Calculated properties

compound  symmetry  system  method  remark  result
C  Fd-3m  defect pair of a monovacancy and a monovacancy, spin magnetic moments of 1 and 0 μB in charge states -1 and -2, respectively  DD-r2SCAN  the spin is unsure; may be a broken-symmetry spin state; such values missed their lab check  vertical emission energy for recombination of a conduction band electron with the defect in charge state -1 2.28 eV; E_abs for electron photoemission to the conduction band from q = -2 (vertical) 2.47 eV; vertical emission energy for radiative hole capture at charge state -2 3.11 eV; vertical photoionization energy for hole emission from charge state -1 3.30 eV
pristine wurtzite ZnO(10-10) surface  -  band of the antisymmetric Zn-O stretch of O bonded to Mo and three Zn (the lower in wavenumber of 2 such; one mode per cell) at the reacting site after the step MoO2Cl2 → MoO2Cl* + Cl*, slab model with a cell area of 1.3 nm²  r2SCAN+rVV10  the product may have lower forms  average interatomic distance in the bonds that stretch 2.081 Å; longitudinal Cartesian force constant between the bonded atoms 1.7 eV/Å²
zero-bias junction of FE Hf0.5Zr0.5O2(001) (Pca2_1) with Ti-terminated TiN(111) on both sides  -  8 cation planes thick, ordered alloy, rock-salt TiN strained to fit the film, abrupt single-domain model, polarization counted from cubic fluorite, polarized from bottom to top, with one added O atom between cation planes 7 and 8 from the bottom, one per 79 Å², neutral cell  r2SCAN+rVV10  not checked against measurements; the added atom left the layer that it was put in; the film became distorted at an interface  defect formation energy of the additional O, from O2 at 0 K, without corrections -4.93 eV; defect-induced Bader electron gain of the bottom electrode's own atoms -0.03; Bader electron transfer from the defect to the top electrode atoms 0.02; Bader charge of the added O -1.29 e
α-cristobalite SiO2(101) surface with 4.9 single silanol groups per nm²  -  band of the Si-O stretch of OH bonded to Si (mixed with the motion of the slab's own bonds; 2 modes per cell) at the reacting site before the step O-HfCl3* + NH3 → O-HfCl2(NH2)* + HCl (earlier: HfCl4 binds at O-H and loses Cl as HCl), slab model with a cell area of 1.6 nm²  r2SCAN+rVV10  -  average interatomic distance in the bonds that stretch 1.615 Å; longitudinal Cartesian force constant between the bonded atoms 28.7 eV/Å²; assigned motion's contribution to the vibrational band 70 %
SnSSe (Se-Sn-S from the bottom) on SnS2 bilayer with the SnS2 layer on AbC and the SnSSe layer on CbA sites  -  atomic planes listed from the bottom, A/B/C for anions, layers strained to share one in-plane unit cell  HSE06-D3(BJ) on r2SCAN+rVV10 geometries  not checked against measurements; sensitive to the layer spacing, which this method didn't relax  E − E(AbC AcB) 119.57 meV per unit cell
a-InGaZnO (In:Ga:Zn = 2:1:3)  -  O atom (bonded to 2 Ga and 1 Zn at 1.86 to 1.95 Å), non-defective cell, melt-quench realization 7  r2SCAN  such values missed their lab check; a learned potential made the glass  C_Q (e²qQ/h) of ¹⁷O 3.66 MHz; EFG asymmetry parameter η 0.66
ZrSiO4  I41/amd  defect pair of phosphorus at the silicon position and a zirconium vacancy, charge -1, atom: P with 4 O at 1.50 to 1.57 Å, part of the defect  PBEsol ΔSCF on r2SCAN geometries  such values missed their lab check, which had only other elements  P 2p BE shift referenced to the phosphorus-on-silicon defect with charge +1 -1.06 eV
Si0.5Ge0.5(100)-(2×1), with one Cl on each dimer atom  -  surface Si atom (bonded to Cl, Si and 2 Ge, and to N of the adsorbate; 1.7 Å below the adsorbate-free surface's top heavy atom) beside intact adsorbed Hf(NMe2)4, coverage 0.82 per nm²  r2SCAN ΔSCF on r2SCAN+rVV10 geometries  its lab check passed, but had no case like this; one random arrangement of the alloy; at best metastable, as a reacted form is lower  initial-state Si 2p3/2 chemical shift referenced to the substrate signal 1.04 eV
InP  -  defect pair of cadmium at the indium position and a phosphorus-on-indium antisite, q = -1  r2SCAN  such values missed their lab check, which had only other elements; one k-point can split like atoms by about 0.3 eV  initial-state ΔBE(In 3d) vs. defect-free crystal (single atom at r = 3.6 Å from defect center) -0.09 eV; initial-state ΔBE(P 2p) vs. defect-free crystal (single atom at r = 3.7 Å from defect center) -0.49 eV; initial-state ΔBE(In 3d) vs. defect-free crystal (single atom at r = 4.0 Å from defect center) -0.54 eV; initial-state ΔBE(In 3d) vs. defect-free crystal (single atom at r = 4.1 Å from defect center) -0.19 eV; initial-state ΔEB(P 2p), defective minus perfect crystal, for a single atom 4.1 Å from the defect centre (lower signed value of 2 site types there) -0.58 eV; P 2p BE(defective) − BE(pristine), initial state only, single atom, higher-valued of 2 kinds of site at 4.1 Å from the defect centre -0.24 eV
a-CaMgSi2O6  -  reaction Ca-O + NH3 → Ca-NH2 + H-O of one molecule with one Ca-O bond, one 2.31 Å Ca–O bond picked for a low transition state and a low product, attacked Ca bonded to 6 O, leaving O bonded to 1 Si and 2 Ca at 108° and 132° to the bond  PBE0-D3(BJ) on r2SCAN+rVV10 geometries  not checked against measurements; a learned potential made the glass; other bonds change too; the search is unsure in glasses with a metal  insertion energy of the intact molecule from the gas phase to a site beside the bond in the empty glass -0.51 eV
decomposition of surface-bound CH3CH(CH3)OH to surface-bound CH3C(CH3)OH and H on Mo(110) with 10.7 coadsorbed CO per nm²  -  periodic surface cell of 1.12 square nanometres  harmonic transition-state theory on RPBE//rev-vdW-DF2  the barrier may be too high, as the path starts above the reactants' lowest state; the layer rearranges into a higher form than its reference, and a lower one may exist; the barrier may be too low, as DFT didn't follow the whole path; may be too fast, as any rise to the separated fragments isn't counted  log10(sr) at 300 °C, with sr the reactive sticking coefficient without blocking by the layer -31.0
β-Ga2O3  C2/m  Be on Ga's site next to interstitial Li, charge 0, on the Ga site with 4 O at 1.84 to 1.87 Å  r2SCAN  such values missed their lab check, which had only other elements  initial-state ΔBE(Ga 2p) vs. defect-free crystal (single atom at r = 3.2 Å from defect center) 0.09 eV; Ga 2p core-electron binding energy shift ΔCEBE referenced to defect-free bulk (initial-state model, mean of 2 atoms at a distance of 3.6 Å from the defect centre) -0.23 eV; initial-state ΔEB(Ga 2p), defective minus perfect crystal, for a single atom 3.8 Å from the defect centre (lower signed value of 2 site types there) 0.01 eV; initial-state Ga 2p core-level binding energy shift relative to the pristine crystal, averaged over 2 atoms at 3.8 Å from the defect center (higher value of 2 inequivalent site types at that distance) 0.09 eV; Ga 2p core-electron binding energy shift ΔCEBE referenced to defect-free bulk (initial-state model, mean of 2 atoms at a distance of 3.9 Å from the defect centre) -0.08 eV
In-doped polar orthorhombic HfO2 (Pca2₁) with In on 6.25% of cation sites and charge-compensating vacancies on 1.56% of O sites  -  (001) film, biaxial strain ε = 0%, one Hf30In2O63 quasirandom cell, lowest-lying unconstrained +P to −P path found, 32 f.u.  PBEsol  not checked against measurements; the path passes a structure below both polar states  polarization reversal barrier 36.2 meV per formula unit
hydroxylated monoclinic HfO2(-111), with 2.3 terminal OH and 2.3 bridging OH per nm²  -  surface Hf atom (bonded to 6 O, and to Cl of the adsorbate; 1.8 Å below the adsorbate-free surface's top heavy atom; one of 2 alike) beside intact adsorbed GaCl3, coverage 0.76 per nm²  r2SCAN ΔSCF on r2SCAN+rVV10 geometries  its lab check passed, but had no case like this; its calibration, in a metal, may not carry over; less sure for a transition metal in a compound  binding energy Eb of the hafnium 4f7/2 level with respect to the vacuum level of the surface without adsorbates (calibrated to one measured line) 21.42 eV
gas-phase oxidative addition Ir(acac)(cod) + N2H4 → Ir(acac)(NH2)2(cod)  -  acac: acetylacetonate, cod: 1,5-cyclooctadiene  ωB97M-V//ωB97X-D3(BJ)  this method missed its lab check on transition metals' reaction enthalpies  enthalpy change of the reaction at 298 K -37.2 kJ mol⁻¹; ΔG of reaction at 100 °C and 1 bar 28.4 kJ mol⁻¹; ΔG of reaction at 200 °C and 1 bar 45.5 kJ mol⁻¹; ΔG of reaction at 300 °C and 1 bar 62.3 kJ mol⁻¹; ΔG of reaction at 400 °C and 1 bar 78.7 kJ mol⁻¹
rutile (TiO2)  -  nickel at the titanium position, charge -2, spin 1, about D2h symmetry, nucleus: O with 2 Ti at 1.86 to 1.87 Å and 1 Ni at 2.05 Å, 2.05 Å from the atom with the most spin, mean of 4 alike  HSE06  -  local p-channel spin population (PAW-sphere projection) 0.029 electrons
amorphous InGaO_x (In/Ga = 1/1)  -  O atom (bonded to 4 In; 2.91 Å from the defect) at an O vacancy with one H 2.6 Å away (charge -1; as H on metal; the missing O was bonded to 2 In and 1 Ga; the metals nearest to the vacant site are Ga at 1.6 Å, In at 1.9 Å, In at 2.0 Å, Ga at 3.6 Å and In at 3.7 Å)  r2SCAN  not checked against measurements; a learned potential made the glass; metals trap two of the electrons, and in HSE06 such forms are almost never as stable as charge +1; without the cell's charged background, about 0.2 eV higher per unit of positive charge; with the core hole its sign may differ  ΔEB(O 1s, initial state) with respect to the pristine-film O average -0.46 eV; defect-induced initial-state shift in the O 1s binding energy of the same atom -0.07 eV
Si(001)-(2×1):H at an in-plane strain of +3.0%  -  reaction BH3(g) + H* → BH2* + H2(g) (exchange with a surface group; the two bonds swap partners) at a surface Si atom, 2.51 nm² simulation cell  HSE06-D3(BJ)//r2SCAN+rVV10  not checked against measurements; a higher saddle may lie on the way; the saddle covers only a later part of the step; the saddle covers only part of the step  Eb,rev referenced to the adsorbed products 0.08 eV
bilayer of GaSe-type Ga2SSe (S-Ga-Ga-Se from the bottom) on HfS2 in AbC AccA stacking  -  atomic planes listed from the bottom, A/B/C for anions, layers strained to share one in-plane unit cell  HSE06 on r2SCAN+rVV10 geometries  not checked against measurements  theoretical band gap 1.7 eV
β-Si3N4  -  rhenium at the silicon position, charge 0, spin 1/2, about Cs symmetry, nucleus: N with 2 Si at 1.69 to 1.71 Å and 1 Re at 1.92 Å, 1.92 Å from the atom with the most spin, mean of 2 alike  DD-PBE0 on HSE06 geometries  -  ¹⁴N Fermi contact hyperfine constant 0.18 MHz; axial part b of the ¹⁴N hyperfine interaction (A∥ = a_iso + 2b) 5.03 MHz; CQ(¹⁴N) -1.45 MHz; Voronoi spin population of the atom 0.094 electrons
AlN  -  defect pair of gallium at the aluminum position and an aluminum vacancy, net charge -2, electron spin 1/2, roughly Cs local symmetry  PBEsol on HSE06 geometries  -  N↑ − N↓ summed over all Al atoms 0.02 electrons; N↑ − N↓ summed over all Ga atoms 0.00 electrons; N↑ − N↓ summed over all N atoms 0.98 electrons
(100) LiF surface  -  ligand transfer F* + GaCl3 → Cl* + GaFCl2, which hands Cl to a top Li atom (originally bonded to 5 F), in-plane supercell area: 1.18 nm2  r2SCAN+rVV10  -  ΔZPE_ads (before reaction) 0.01 eV
InGaZnO4  P2/m  defect pair of tin at the gallium position and an indium vacancy, cation-ordered structure, In site coordinated by 6 O, average distance 2.19 Å, total magnetic moment 2 μB for q = 0 and 1 μB for q = -1  HSE06  one charge is never the lowest (negative U); the same atoms are lower as another defect; such values missed their lab check  reorganization energy in charge state 0, from the optimized geometry of charge state -1 0.97 eV; S (q = 0, from the q = -1 geometry) 30; effective mode energy in charge state 0, one-dimensional 0/-1 configuration coordinate 27 meV; reorganization energy in charge state -1, from the optimized geometry of charge state 0 1.18 eV; S (q = -1, from the q = 0 geometry) 33; effective mode energy in charge state -1, one-dimensional 0/-1 configuration coordinate 32 meV
ordered PbZr0.5Ti0.5O3  R3m  iron at the lead position, at the 3a Wyckoff position with 9 O nearest neighbours, average distance 2.77 Å  DD-RSH-CAM  a lower state may be missing; a further charge may be stable; this method missed its lab check  maximum stable charge state, q_max 3 e
MoC  P-6m2  germanium at the molybdenum position, chemical potentials bounded by the elemental phases or spontaneous vacancy formation, competing compounds not considered  optB86b-vdW on r2SCAN geometries  not checked against measurements  heat of solution of bulk germanium at the Mo-rich limit 5.03 eV; heat of solution of bulk germanium at the C-rich limit 4.58 eV
perovskite BaTiO3 with 2 Sr for Ba and 2 Hf for Ti in 8 formula units  -  one quasi-random cell, stress-free  LDA  not checked against measurements  total energy relative to the perovskite end members (0.75 BaTiO3 + 0.25 SrHfO3) 30.8 meV per formula unit
bare zinc-blende ZnS(110)  -  etch step *Zn + *SH + HCl(g) → *Zn-Cl + H2S(g) (HCl turning SH into H2S; once the site has reacted with 1 HCl), 1.22 nm² cell  rev-vdW-DF2//r2SCAN+rVV10  not checked against measurements; a barrierless path may exist; the product is barely a minimum  reverse barrier height referenced to the adsorbed products 0.02 eV
isolated slab of 6 cation layers cut parallel to the (100) plane of β-Ga2O3 (space group C2/m)  -  orientation referred to a 12.2 × 3.0 × 5.8 Å cell, 2×1 in-plane repeat, clean slab, 2 Mg replacing Ga and 1 O vacancy per 35 Å² lateral cell, dopants at the surface cation layer  PBEsol on r2SCAN+rVV10 geometries  not checked against measurements  solution energy (taking up rock-salt MgO and giving off β-Ga2O3) 0.620 eV per Mg; change in E_vac(dopant side) − E_vac(far side) due to doping -0.31 eV
Nb(CH3)3Cl2 + BH3 → NbH(CH3)2Cl2 + BH2CH3 (gas-phase ligand exchange)  -  -  PBE0-D3(BJ)//ωB97X-D3(BJ)  not checked against measurements  enthalpy change of the reaction at 298 K -27.8 kJ mol⁻¹
amorphous GaZnO_x (Ga/Zn = 5/1)  -  O atom (bonded to 3 Ga; 2.71 Å from the defect) at an O vacancy (charge +2; the missing O was bonded to 3 Ga; nearest metals Ga at 1.9 Å, Ga at 2.2 Å, Ga at 2.3 Å, Ga at 3.0 Å and Ga at 3.5 Å)  LAK on r2SCAN geometries  such values missed their lab check; a learned potential made the glass  C_Q (e²qQ/h) of ¹⁷O 4.03 MHz
reaction of In(CH3)2F with HF to form In(CH3)F2 and CH4 in the gas phase  -  -  ωB97X-D3(BJ)  -  S(products) − S(reactants) at 298 K and 1 bar -5.7 J/(mol K); ΔZPE_rxn 4.8 kJ mol⁻¹
amorphous GaZnO_x (Ga/Zn = 1/1)  -  Ga atom (bonded to 4 O; 3.84 Å from the defect) at an O vacancy holding two H (charge 0; as two H on metals; the missing O was bonded to 2 Ga and 1 Zn; nearest metals Ga at 1.8 Å, Ga at 2.1 Å, Zn at 2.1 Å, Ga at 3.5 Å and Zn at 3.7 Å)  r2SCAN  such values missed their lab check; a learned potential made the glass  nuclear quadrupole coupling constant C_Q of ⁷¹Ga -24.1 MHz; EFG asymmetry parameter η 0.37